DFT results

With DFT-HSE06, we obtain for a hydrogen interstitial in rutile (titanium(IV) oxide) (charge 0, spin 1/2, about C1 symmetry, nucleus: Ti with 6 O at 1.97 to 2.12 Å, with the most spin) (remark: not checked against measurements) a ⁴⁷Ti QCC of 29.5 MHz and a η of 0.31.